When the neutral tellurium self-interstitial in AuLaSTe [Pbcm] (32-atom host supercell) is calculated with DD-PBE0, the calculated widest band gap in the vicinity of the Fermi level is 1.119 eV and the calculated electronic gap between occupied and empty levels is 1.119 eV. We ran HSE06 hybrid DFT on ZnGa2SnN4 (zinc gallium tin nitride) [Pmm2] and found that its calculated widest band gap in the vicinity of the Fermi level is 1.084 eV and its calculated electronic gap between occupied and empty levels is 1.084 eV.